Simulation summary

Re8RuAl2Si3 (P4mm) was studied in r²SCAN, where its density equals 15.11 g/cm³, its energy above competing phases equals 5 meV/atom, its cohesive energy equals 6.61 eV/atom and its states at Fermi level equals 0.26 per eV per atom.
AlFeIr2 (No. 123) was studied in r2SCAN, from the Fermi surface, where its mean plasma frequency equals 2.18 eV.
Within r²SCAN, CoNi2O4 (No. 65) is found to have a volume of 9.5 Å³ per atom.
AlAuSr (No. 198) was studied in isotropic Eliashberg theory in r2SCAN, where its superconducting temperature by isotropic Eliashberg theory in r2SCAN equals 0.0 K.
Within r²SCAN, Ge3Hg3O17Si5 (No. 1) is found to have a calculated band gap of 2.76 eV.
Within r²SCAN, Be2Tc (No. 189) is found to have a density of 6.56 g/cm³, an energy above competing phases of 146 meV/atom, a cohesive energy of 4.89 eV/atom and a states at Fermi level of 0.58 per eV per atom.
Na2CaHg (P4mm) was studied in r2SCAN+rVV10, where its width of the hyperbolic range of photon energy equals 0.00 eV, its chroma C* equals 7, its lightness L* equals 91, its redness a* equals -1, its yellowness b* equals 7 and its least plasma energy over polarisations equals 4.37 eV.
AlGeTe3 (No. 2) was studied in r2SCAN+D4, where its energy of formation equals -0.20 eV per atom.
Within r2SCAN+rVV10, Al2GaRbTe5 (No. 8) is found to have a lowest optical vibration of 36 cm⁻¹, a highest vibration at Γ, with the longitudinal shift of 380 cm⁻¹ and a frequency of Rb in step with its own copies of 51 cm⁻¹.
GeMoRu (No. 62) was studied in r²SCAN, where its density equals 10.08 g/cm³, its energy above competing phases equals 121 meV/atom, its cohesive energy equals 5.35 eV/atom and its states at Fermi level equals 0.61 per eV per atom.
PRhTi (No. 62) was studied in PBEsol, where its volume equals 13.4 Å³ per atom.
AgCs2CuO2 (No. 12) was studied in r²SCAN, where its electronic permittivity by r2SCAN equals 3.69.
Within HSE06, CrHgO4Rb (No. 12) is found to have a calculated band gap of 3.32 eV.
Within LDA, Mg3AlN3 (R3m) (compare: mixture) is found to have a volume in LDA of 11.47 Å³ per atom and a formation energy in LDA of -1.137 eV per atom.
Within r2SCAN+rVV10 with independent particles and HSE06's gap, NaBeAs (P63/mmc) is found to have an electronic permittivity by independent particles of 7.18, a spread of the onset of absorption between polarisations of 0.18 eV, a limiting solar efficiency of a film 500 nm thick of 10.7 % and an absorption coefficient at 589 nm of 0.00 per μm.
NiAs-type titanium monoantimonide (temperature: 300) was studied in PET-OMAD, anharmonic (SCPH), on a structure that the potential relaxed and DFT didn't, where its temperature from which it is stable by SCPH in a learned potential equals 1900 K.
Nb5W (No. 65) was studied in PBEsol with the coupling to phonons, where its Sommerfeld coefficient γ equals 31.58 mJ/(mol K²).
LuY(BO3)2 (P2/c) was studied in r²SCAN, where its net moment equals 0.00 μB per atom.
Within r2SCAN+rVV10, Rb3NbTe4 (P-421c) is found to have a static permittivity of 8.1.
Within G0W0 from r2SCAN (with r2SCAN's spin-orbit coupling added), BInMg2O5 (No. 55) is found to have a calculated least direct gap by G0W0 with spin-orbit coupling of 6.16 eV and a calculated excess of the least direct gap over the band gap by G0W0 with spin-orbit coupling of 0.00 eV.
zircon-type LuPO4 (I41/amd) was studied in r²SCAN, where its net moment equals 0.00 μB per atom.
Na2O6SnTe (No. 148) was studied in HSE06, where its calculated least direct gap equals 2.86 eV and its density equals 5.61 g/cm³.
Al4CuLaSi2 (No. 123) was studied in linear response in PBEsol, where its electron-phonon coupling λ equals 0.59.
CuLi2Si2 (No. 141) was studied in linear response in r2SCAN, where its electron-phonon coupling λ in r2SCAN equals 0.29.